DFT results

antiperovskite Sc$_3$SnC, r²SCAN geometry / PBEsol / ρ₀ × λ, isotropic constant electron mean free path: 19.8 ×10⁻¹⁶ Ω m²
Mo(110) clean surface, reaction MoF6 → MoF5* + F* (dissociative adsorption), lateral cell area of 1.12 nm² / RPBE//r2SCAN+rVV10 (remark: r2SCAN+rVV10 missed its lab check on barriers; a barrierless path may exist; a higher saddle may lie on the way; a lower path may exist; a structure isn't fully relaxed; other bonds change too; the path was followed in a higher electronic state; the saddle covers only a later part of the step) / activation energy from the start of the reaction path: 2.24 eV / energy of the transition state above the separated reactants: -1.46 eV / activation energy for the back reaction: 1.85 eV